compound & symmetry & case & functional & remark & result \\
\hline
monoclinic HfO2 & P21/c & Os on Hf's site, net spin 1 μB at charge -1 and 0 μB at charge -2 & HSE06 & the host also self-traps holes; such energies were too low in their lab check & vertical PL energy, valence band hole captured by the defect at q = -2 3.46 eV; vertical photoionization energy for hole emission from charge state -1 5.61 eV \\
silicon-I & - & iron-hydrogen pair ($\mathrm{Fe_{i}}$–$\mathrm{H_{i}}$), net magnetization 2 μB (q = +1), 3 μB (q = 0), metastable geometry for q = +1 & r²SCAN & the spin is unsure; such energies were too low in their lab check & classical (Franck-Condon) emission energy for radiative electron capture at charge +1 0.65 eV; vertical photoionization energy for hole emission from charge state +1 0.13 eV \\